According to r2SCAN, Hf4AuZn3 (Pmm2) has a product of resistivity and electron mean free path along the least favourable axis of 43.7 ×10⁻¹⁶ Ω m².

According to r2SCAN+rVV10, GaSn4Te5 (Immm) has a product of resistivity and electron mean free path along the least favourable axis of 26.4 ×10⁻¹⁶ Ω m².

According to r2SCAN+rVV10, La6AgSe5 (C2/m) has a product of resistivity and electron mean free path along the least favourable axis of 38.1 ×10⁻¹⁶ Ω m².

According to r2SCAN, Ca2MgPt7P3 (I-4m2) has a product of resistivity and electron mean free path along the least favourable axis of 106 ×10⁻¹⁶ Ω m².

At the r2SCAN level, corundum-type Tl2O3 shows a product of resistivity and electron mean free path along the least favourable axis of 491 ×10⁻¹⁶ Ω m².

According to r2SCAN, Sc5Ni4Ir (P4/mmm) has a product of resistivity and electron mean free path along the least favourable axis of 10.9 ×10⁻¹⁶ Ω m².

According to r2SCAN+rVV10, Ag3SnSe2S2 (C2) has a product of resistivity and electron mean free path along the least favourable axis of 28.0 ×10⁻¹⁶ Ω m².

According to r2SCAN, AcNi3Cu2 (P6/mmm) has a product of resistivity and electron mean free path along the least favourable axis of 16.9 ×10⁻¹⁶ Ω m².

According to r2SCAN+rVV10, ordered AuTe1.5Se0.5 (P-1) has a product of resistivity and electron mean free path along the least favourable axis of 22.3 ×10⁻¹⁶ Ω m².

At the r2SCAN level, Cu2Au4ZnIn (R-3m) shows a product of resistivity and electron mean free path along the least favourable axis of 11.8 ×10⁻¹⁶ Ω m².

At the r2SCAN level, WNi12Ga3 (P4/mmm) shows a product of resistivity and electron mean free path along the least favourable axis of 65.2 ×10⁻¹⁶ Ω m² and a transport spin polarization of 18 %.

According to r2SCAN, YFePdGe2 (I-4m2) has a product of resistivity and electron mean free path along the least favourable axis of 35.2 ×10⁻¹⁶ Ω m².

At the r2SCAN level, Hf2CBi (P63/mmc) shows a product of resistivity and electron mean free path along the least favourable axis of 33.0 ×10⁻¹⁶ Ω m².

According to r2SCAN, Pd8Ge (I4/mmm) has a product of resistivity and electron mean free path along the least favourable axis of 8.66 ×10⁻¹⁶ Ω m².

According to r2SCAN, PtCu2Au5 (Pbam) has a product of resistivity and electron mean free path along the least favourable axis of 13.4 ×10⁻¹⁶ Ω m².

According to r2SCAN, Ca2Pt3Sb (R-3m) has a product of resistivity and electron mean free path along the least favourable axis of 20.5 ×10⁻¹⁶ Ω m².

According to r2SCAN+rVV10, VS2 (C2/m) has a product of resistivity and electron mean free path along the least favourable axis of 754 ×10⁻¹⁶ Ω m² and a transport spin polarization of -51 %.

According to r2SCAN, ZrPdGa2 (Pnma) has a product of resistivity and electron mean free path along the least favourable axis of 106 ×10⁻¹⁶ Ω m².

According to r2SCAN, SrCuAg (P-6m2) has a product of resistivity and electron mean free path along the least favourable axis of 22.3 ×10⁻¹⁶ Ω m².

According to r2SCAN, Y4Zr2In3N3 (C2/c) has a product of resistivity and electron mean free path along the least favourable axis of 120 ×10⁻¹⁶ Ω m².

According to r2SCAN, Ca3RhC4 (C2/m) has a product of resistivity and electron mean free path along the least favourable axis of 52.6 ×10⁻¹⁶ Ω m².

At the r2SCAN+rVV10 level, TaSe2 (P-1) shows a product of resistivity and electron mean free path along the least favourable axis of 124 ×10⁻¹⁶ Ω m² and a transport spin polarization of 13 %.

According to r2SCAN, ordered Zr0.75Ti0.25Au (P4mm) has a product of resistivity and electron mean free path along the least favourable axis of 21.7 ×10⁻¹⁶ Ω m².

At the r2SCAN level, SrRhPdGe2 (P4/nmm) shows a product of resistivity and electron mean free path along the least favourable axis of 34.8 ×10⁻¹⁶ Ω m².

At the r2SCAN+rVV10 level, CuTa2Se5 (Cmcm) shows a product of resistivity and electron mean free path along the least favourable axis of 569 ×10⁻¹⁶ Ω m².

At the r2SCAN level, Cu3Au2 (C2/m) shows a product of resistivity and electron mean free path along the least favourable axis of 9.36 ×10⁻¹⁶ Ω m².

According to r2SCAN, La2Mg4PdPt (Amm2) has a product of resistivity and electron mean free path along the least favourable axis of 44.4 ×10⁻¹⁶ Ω m².

According to r2SCAN, Pd2PtSb4 (C2/m) has a product of resistivity and electron mean free path along the least favourable axis of 28.6 ×10⁻¹⁶ Ω m².

At the r2SCAN level, SrAu5Si2Bi (P4/mmm) shows a product of resistivity and electron mean free path along the least favourable axis of 25.1 ×10⁻¹⁶ Ω m².

At the r2SCAN level, Ca2NiSn6 (Amm2) shows a product of resistivity and electron mean free path along the least favourable axis of 65.4 ×10⁻¹⁶ Ω m².

At the r2SCAN level, Ni4AuGa3 (P4/mmm) shows a product of resistivity and electron mean free path along the least favourable axis of 10.4 ×10⁻¹⁶ Ω m².

At the r2SCAN level, Sr3Pd2Sn3 (C2/m) shows a product of resistivity and electron mean free path along the least favourable axis of 37.2 ×10⁻¹⁶ Ω m².